DFT results

a single interstitial Ir atom in a-TiO2 (charge +2, mean over cells' lowest sites) was studied in r2SCAN meta-GGA (remark: this method missed its lab check; a learned potential made the glass), where its distance from Ir to its nearest atom equals 1.98 Å. Within r2SCAN meta-GGA, an extra Ir atom in amorphous GeSe2 (charge +2, mean over cells' lowest sites) (remark: this method missed its lab check; a learned potential made the glass; the guest binds to a flaw of the glass in some cells) is found to have a distance from Ir to its nearest atom of 2.40 Å. a single interstitial Ir atom in a-Al2SiO5 (charge 0, mean over cells' lowest sites) was studied in r2SCAN meta-GGA (remark: this method missed its lab check; a learned potential made the glass), where its distance from Ir to its nearest atom equals 2.01 Å. Within r2SCAN meta-GGA, an interstitial Ir atom in organosilicate glass (SiCOH) with a single methyl group per Si (charge 0, mean over cells' lowest sites) (remark: this method missed its lab check; the glass is a bond-switching model) is found to have a distance from Ir to its nearest atom of 1.68 Å.